DFT results

* LiVCl₂F₄ [#139]: r2SCAN+rVV10 shifted to the HSE06 gap static index of refraction (electronic only) 2.05, ε_inf 4.20, refractive index n (λ = 589 nm) 2.54, static electronic birefringence 0.698, optical anisotropy Δn (589 nm) 1.508, direct absorption onset at α = 1 μm⁻¹ 2.29 eV
* Pb₃(SeO₃)₂I₂ [#15]: r2SCAN shifted to the HSE06 gap static index of refraction (electronic only) 2.22, ε_inf 4.94, refractive index n (λ = 589 nm) 2.33, static electronic birefringence 0.198, optical anisotropy Δn (589 nm) 0.248, constringence 16
* CoGa₂GeO₆ [#15]: r2SCAN+U shifted to the HSE06 gap static index of refraction (electronic only) 1.91, ε_inf 3.66, refractive index n (λ = 589 nm) 1.95, static electronic birefringence 0.038, optical anisotropy Δn (589 nm) 0.037, direct absorption onset at α = 1 μm⁻¹ 3.83 eV
* C14H28CoNa2O20 [P-1]: r2SCAN+U+rVV10 shifted to the HSE06 gap static index of refraction (electronic only) 1.69, ε_inf 2.84, refractive index n (λ = 589 nm) 1.73, static electronic birefringence 0.209, optical anisotropy Δn (589 nm) 0.261, constringence 18
* Ag₇NbS₆ [#1]: r2SCAN shifted to the HSE06 gap static index of refraction (electronic only) 2.79, ε_inf 7.79, refractive index n (λ = 589 nm) 3.30, static electronic birefringence 0.086, optical anisotropy Δn (589 nm) 0.172, direct absorption onset at α = 1 μm⁻¹ 2.00 eV
* Ag₃OF₂ [#12]: r2SCAN shifted to the HSE06 gap static index of refraction (electronic only) 2.99, ε_inf 8.92, refractive index n (λ = 589 nm) 2.49, static electronic birefringence 1.330, optical anisotropy Δn (589 nm) 0.861, direct absorption onset at α = 1 μm⁻¹ 1.45 eV
* CdSb₂S₄ [#12]: r2SCAN+rVV10 shifted to the HSE06 gap static index of refraction (electronic only) 2.84, ε_inf 8.08, refractive index n (λ = 589 nm) 3.23, static electronic birefringence 0.415, optical anisotropy Δn (589 nm) 0.600, direct absorption onset at α = 1 μm⁻¹ 2.30 eV
* CaAgTaS4 [Cmcm]: r2SCAN+rVV10 shifted to the HSE06 gap static index of refraction (electronic only) 2.38, ε_inf 5.65, refractive index n (λ = 589 nm) 2.55, static electronic birefringence 0.179, optical anisotropy Δn (589 nm) 0.225, constringence 9.7
* CsTlNbBr6 [C2/c]: r2SCAN+rVV10 shifted to the HSE06 gap static index of refraction (electronic only) 2.01, ε_inf 4.05, refractive index n (λ = 589 nm) 2.02, static electronic birefringence 0.153, optical anisotropy Δn (589 nm) 0.108, direct absorption onset at α = 1 μm⁻¹ 1.54 eV
* PdPaF₆ [#2]: r2SCAN+rVV10 shifted to the HSE06 gap static index of refraction (electronic only) 1.88, ε_inf 3.52, refractive index n (λ = 589 nm) 2.08, static electronic birefringence 0.276, optical anisotropy Δn (589 nm) 0.404, direct absorption onset at α = 1 μm⁻¹ 2.02 eV
* MnSc₂S₄ [#12]: r2SCAN shifted to the HSE06 gap static index of refraction (electronic only) 2.64, ε_inf 6.96, refractive index n (λ = 589 nm) 2.93, static electronic birefringence 0.078, optical anisotropy Δn (589 nm) 0.169, direct absorption onset at α = 1 μm⁻¹ 2.32 eV
* Rb₃KCu₂F₉ [#164]: r2SCAN shifted to the HSE06 gap static index of refraction (electronic only) 2.29, ε_inf 5.24, static electronic birefringence 1.481, optical anisotropy Δn (589 nm) 1.678, direct absorption onset at α = 1 μm⁻¹ 1.00 eV, calculated absorption edge offset above Eg 0.03 eV
* Cm(NO₃)(SO₄)·3H₂O [#11]: r2SCAN+rVV10 shifted to the HSE06 gap static index of refraction (electronic only) 1.64, ε_inf 2.69, refractive index n (λ = 589 nm) 1.65, static electronic birefringence 0.122, optical anisotropy Δn (589 nm) 0.131, constringence 60
* Y₃O₂F₅ [#62]: r2SCAN shifted to the HSE06 gap static index of refraction (electronic only) 1.68, ε_inf 2.84, refractive index n (λ = 589 nm) 1.70, static electronic birefringence 0.029, optical anisotropy Δn (589 nm) 0.030, constringence 68
* TlYIn₂Br₆ [#146]: r2SCAN+rVV10 shifted to the HSE06 gap static index of refraction (electronic only) 2.10, ε_inf 4.41, refractive index n (λ = 589 nm) 2.21, static electronic birefringence 0.046, optical anisotropy Δn (589 nm) 0.047, constringence 14
* KSbP₂Se₆ [#4]: r2SCAN+rVV10 shifted to the HSE06 gap static index of refraction (electronic only) 2.73, ε_inf 7.45, refractive index n (λ = 589 nm) 3.04, static electronic birefringence 0.191, optical anisotropy Δn (589 nm) 0.224, direct absorption onset at α = 1 μm⁻¹ 2.69 eV
* Ca2N2Se [P-1]: r2SCAN shifted to the HSE06 gap static index of refraction (electronic only) 2.41, ε_inf 5.82, refractive index n (λ = 589 nm) 3.33, static electronic birefringence 0.461, optical anisotropy Δn (589 nm) 1.585, direct absorption onset at α = 1 μm⁻¹ 1.84 eV
* ordered PbTe₀.₈S₀.₂ [#166]: r2SCAN+rVV10 shifted to the HSE06 gap static index of refraction (electronic only) 4.53, ε_inf 20.5, refractive index n (λ = 589 nm) 7.21, static electronic birefringence 0.019, optical anisotropy Δn (589 nm) 0.237, direct absorption onset at α = 1 μm⁻¹ 1.25 eV
* CuSe₂Br₆ [#2]: r2SCAN+rVV10 shifted to the HSE06 gap static index of refraction (electronic only) 2.49, ε_inf 6.20, refractive index n (λ = 589 nm) 2.95, static electronic birefringence 0.560, optical anisotropy Δn (589 nm) 1.809, direct absorption onset at α = 1 μm⁻¹ 1.55 eV
* BiCmTe₃ [#160]: r2SCAN+rVV10 shifted to the HSE06 gap static index of refraction (electronic only) 3.77, ε_inf 14.2, refractive index n (λ = 589 nm) 4.83, static electronic birefringence 0.239, optical anisotropy Δn (589 nm) 0.152, direct absorption onset at α = 1 μm⁻¹ 1.38 eV
* Y2HgO4 [C2/m]: r2SCAN shifted to the HSE06 gap static index of refraction (electronic only) 2.05, ε_inf 4.21, refractive index n (λ = 589 nm) 2.10, static electronic birefringence 0.140, optical anisotropy Δn (589 nm) 0.155, constringence 28
* PuTaO₄ [#13]: r2SCAN shifted to the HSE06 gap static index of refraction (electronic only) 2.12, ε_inf 4.48, refractive index n (λ = 589 nm) 2.17, static electronic birefringence 0.154, optical anisotropy Δn (589 nm) 0.182, constringence 24
* C₁₈H₈O₂S₂ [#14]: r2SCAN+rVV10 shifted to the HSE06 gap static index of refraction (electronic only) 2.22, ε_inf 4.94, refractive index n (λ = 589 nm) 2.68, static electronic birefringence 0.906, optical anisotropy Δn (589 nm) 1.556, direct absorption onset at α = 1 μm⁻¹ 2.22 eV
* NpSe₂Br₂ [#12]: r2SCAN+rVV10 shifted to the HSE06 gap static index of refraction (electronic only) 2.45, ε_inf 6.00, refractive index n (λ = 589 nm) 2.35, static electronic birefringence 0.137, optical anisotropy Δn (589 nm) 0.530, direct absorption onset at α = 1 μm⁻¹ 1.57 eV